Simulation summary

Compound, Space group, System, Method, Result, observed
TiO₂, "P2₁/c, monoclinic", -, r²SCAN, G-modulus 104 GPa; Young's modulus E 270 GPa, "TiO2 (phase not stated): Young's modulus 283 GPa (298 K, isotropic average from single-crystal elastic constants); TiO2 (rutile, P42/mnm): shear modulus 113.1 GPa"
HgBe₃O₄, "P2₁, monoclinic", -, r2SCAN+rVV10, magnetic moment per atom 0.00 μB/atom, -
Ti3MoN4, Pm-3m, (100) surface, r²SCAN, surface energy per unit area 1.34 J/m2, -
CuNiCoSnS₄, "P-42₁m, tetragonal", -, r2SCAN+rVV10, magnetic moment per atom 0.00 μB/atom, -
Li₂YbGeS₄, "I-42m, tetragonal", -, r2SCAN+rVV10, B_0 50 GPa, -
HfZr₂N₄, "Cmc2₁, orthorhombic", -, r²SCAN, E_form -1.81 eV per atom, -
CdZnSnBiSbTe(10-10) slab, "P3m1, trigonal", -, r2SCAN+rVV10, surface energy per unit area 0.51 J/m2, -
TiW₄Si₃(0 0 1) slab, "I4/mcm, tetragonal", -, r²SCAN, surface energy per unit area 2.35 J/m2, -
Sr₃(BO₃)₂, "R-3c, rhombohedral", -, r2SCAN+rVV10, B_0 86 GPa, -
Ga3SbSeS2, Cm, -, r2SCAN+rVV10, magnetic moment per atom 0.00 μB/atom, -
CsClO₄, "P4/n, tetragonal", -, r²SCAN, E_form -0.74 eV per atom, CsClO4 (Pnma): formation enthalpy -0.7654 eV/atom (298 K)
Mg₂CrBi, "P-1, triclinic", -, r2SCAN+rVV10, E_form -0.06 eV per atom, -